| Compound | Space group | Functional | Remark | Lowest zone-center optical phonon frequency (negative if imaginary) [1/cm] |
|---|---|---|---|---|
| monoclinic Pd₂PtSi₄Ti | Pm | SevenNet-l3i5 (machine-learned potential) | doubtful: it relaxed to a cell whose proportions differ from the given one's by over 8% | 74.63 |
| hexagonal NiRu₂ | P6₃/mmc | SevenNet-l3i5 (machine-learned potential) | - | 52.45 |
| trigonal AlGa₅Sb₆ | P3m1 | PBEsol | - | 28.47 |
| wurtzite AlAs | P63mc | revPBE | - | 74.01 |